1. cubic ReO3 [Pm-3m], H substituting for O, 1 in 24: HSE06 (remark: doubtful: it includes the strain energy of another functional's geometry) substitution energy 2.91 eV